Simulation summary

Compound, Space group, Functional, avg. Bader charge (Zr) [e], avg. Bader charge (As) [e], avg. Bader charge (O) [e]
zirconium pyroarsenate (ZrAs2O7), No. 14, DFT (r2SCAN), 2.81, 2.92, -1.24